First-principles data

[B3LYP-D4/C-PCM with no outer waters] [Al(C4H4O6)(H2O)4]⁺ in aqueous solution, octahedral, singlet, ligand bound by 1 alcohol O and 1 carboxyl O, protonated at alcohol O and carboxyl O; ligand, in any protonation state: L-tartrate: bond length from Al to the ligand's alcohol O = 1.815 Å, Al–O(carboxyl) bond length = 1.874 Å, length of the shortest Al–OH₂ bond = 1.925 Å, longest Al–O(H2O) bond = 1.953 Å